Computed values

When M'-YTaO4 (P2/c) is calculated with PBE, the mean distance from Y to its 8 nearest neighbours is 2.395 Å.